Calculated properties

r2SCAN run on oxygen vacancy with added hydrogen and fluorine near the interface between amorphous SiO2 and amorphous InGaZnO4 (model 2), 1.2 Å from interface 1 on the amorphous InGaZnO4 side (remark: one site in one model; the defect moves or rebonds away from this site; a nearby site is lower; a lower structure may be missing; not checked against measurements) finished: binding energy (positive if bound) relative to a free H atom and a free F atom (charge +2 before and after) = 8.06 eV, binding energy (positive if bound) relative to a free H atom and a free F atom (Fermi level at the VBM of amorphous InGaZnO4) = 8.06 eV, binding energy (positive if bound) relative to a free H atom and a free F atom (Fermi level at mid-gap of amorphous InGaZnO4) = 8.06 eV, binding energy (positive if bound) relative to a free H atom and a free F atom (Fermi level at the CBM of amorphous InGaZnO4) = 8.06 eV
HISS run on O vacancy with added H and F near the interface of amorphous Al2O3 on amorphous InGaZnO4, 2.4 Å from interface 1 on the amorphous InGaZnO4 side (remark: one site in one model; a nearby site is lower; a lower state of another sort isn't counted; a lower structure may be missing; not checked against measurements) finished: binding energy (positive if bound) relative to a free H atom and a free F atom (charge +2 before and after) = 8.88 eV, binding energy (positive if bound) relative to a free H atom and a free F atom (Fermi level at the VBM of amorphous InGaZnO4) = 8.88 eV, binding energy (positive if bound) relative to a free H atom and a free F atom (Fermi level at mid-gap of amorphous InGaZnO4) = 8.88 eV
r2SCAN run on O vacancy with added H and F near the interface of amorphous Al2O3 on amorphous InGaZn4O7, 0.2 Å from interface 1 on the amorphous Al2O3 side (remark: one site in one model; not checked against measurements) finished: binding energy (positive if bound) relative to a free H atom and a free F atom (charge 0 before and after) = 7.52 eV
r2SCAN run on O vacancy with added H and F near the interface of amorphous HfO2 on amorphous InGa3Zn2O8, 0.2 Å from interface 1 on the amorphous HfO2 side (remark: one site in one model; includes a wider rearrangement of the stack; a lower structure may be missing; not checked against measurements) finished: binding energy (positive if bound) relative to a free H atom and a free F atom (charge +2 before and after) = 7.69 eV, binding energy (positive if bound) relative to a free H atom and a free F atom (Fermi level at the VBM of amorphous InGa3Zn2O8) = 7.69 eV, binding energy (positive if bound) relative to a free H atom and a free F atom (Fermi level at mid-gap of amorphous InGa3Zn2O8) = 7.69 eV, binding energy (positive if bound) relative to a free H atom and a free F atom (Fermi level at the CBM of amorphous InGa3Zn2O8) = 7.69 eV